[rev-vdW-DF2//r2SCAN+rVV10] hydrogen-passivated germanium (001) surface with 2×1 periodicity, neutral N atom on Ge's site, 1.28 nm² cell (remark: r2SCAN+rVV10 missed its lab check; includes a rearrangement of the surface; may include the trapping of the dopant's carrier): E(layer 3, between dimer rows) − E(layer 9) = 0.46 eV, E(layer 4, between dimer rows) − E(layer 9) = 0.35 eV
[rev-vdW-DF2//r2SCAN+rVV10] hydrogen-terminated diamond (001) (2×1) surface, neutral As atom on C's site, 1.01 nm² cell (remark: r2SCAN+rVV10 missed its lab check; a carrier lies partly on the slab's underside; its electronic state is in doubt; may include the trapping of the dopant's carrier): E(layer 3, between dimer rows) − E(layer 9) = -2.18 eV, ΔE(9→3) under a dimer row, negative when favorable = 0.21 eV, E(layer 4, between dimer rows) − E(layer 9) = -1.26 eV, ΔE_seg (L9 → L4, sub-dimer-row site), <0 favourable = 0.66 eV, energy of the atom in the sixth layer relative to the ninth layer = -0.05 eV